{"formula": "bare (-111) surface of monoclinic HfO2", "case": "O atom (bonded to H and C, and to Hf of the surface; donating an H bond to O) of intact adsorbed iPrOH, coverage 0.76 per nm²", "xc": "r²SCAN on r²SCAN+rVV10 geometries", "Bader charge of O (ground state) [e]": -1.27, "Bader charge of O (with the core hole, counting its charge) [e]": -0.77, "adsorbate's gain of Bader electrons with the core hole (which overstates the charge transfer)": 0.21}
{"formula": "sapphire (Al2O3)", "case": "point defect Ca_Al, charge -1", "xc": "DFT (r2SCAN)", "Bader charge of O (mean over 3 atoms 2.1 Å from the defect's centre) [e]": -1.62, "Bader charge of O (mean over 3 atoms 2.3 Å from the defect's centre) [e]": -1.64, "Bader charge of Al (mean over 4 atoms 2.9 Å from the defect's centre) [e]": 2.51, "Bader charge of Al (one atom 3.1 Å from the defect's centre) [e]": 2.51, "Bader charge of Al (mean over 2 atoms 3.2 Å from the defect's centre) [e]": 2.51, "Bader charge of O (mean over 2 atoms 3.2 Å from the defect's centre) [e]": -1.68}